First-principles data

Zn2TiGeO6 in R3 by rigid-ion Morse (force field) → elastic constant C44 103.3 GPa, Poisson's ratio (Hill average) 0.279, longitudinal speed of sound in a polycrystal 7.925 km/s, transverse speed of sound in a polycrystal 4.391 km/s, elastic Debye temperature 681.0 K
Ga₃ScO₆ in R3 by MACE-MPA-0+D3(BJ) (machine-learned potential) → elastic constant C44 71.44 GPa, Poisson's ratio (Hill average) 0.319, longitudinal speed of sound in a polycrystal 7.208 km/s, transverse speed of sound in a polycrystal 3.713 km/s, elastic Debye temperature 569.3 K
TiWAl6 in P4/mmm by EAM (force field) (remark: doubtful: it relaxed to a cell whose proportions differ from the given one's by over 8%) → elastic constant C44 32.21 GPa, Poisson's ratio (Hill average) 0.361, longitudinal speed of sound in a polycrystal 4.891 km/s, transverse speed of sound in a polycrystal 2.278 km/s, elastic Debye temperature 297.9 K
WGeSi in I4mm by PET-MAD-S 1.6 (machine-learned potential) → elastic constant C44 153.5 GPa, Poisson's ratio (Hill average) 0.182, longitudinal speed of sound in a polycrystal 5.933 km/s, transverse speed of sound in a polycrystal 3.700 km/s, elastic Debye temperature 501.5 K